First-principles data

crystal  space group  functional  result
C2 K2 O6 Zn1  R-3m  DFT-r2SCAN  net spin moment 0.00 μ_B/atom
Ni2 Si2 Y1  I4/mmm  DFT-PBEsol  phonon-limited electrical resistivity at room temperature in the lowest-resistivity direction 11.60 μΩ cm; ratio of the resistivity along the least conductive direction to that along the most conductive 1.77; electron-phonon resistivity at 77 K in the Ziman approximation 2.22 μΩ cm; phonon-limited TCR at room temperature 0.38 % per K; Drude relaxation time at room temperature 11.8 fs; unscreened plasma energy ħω_p calculated with the PBEsol functional 5.04 eV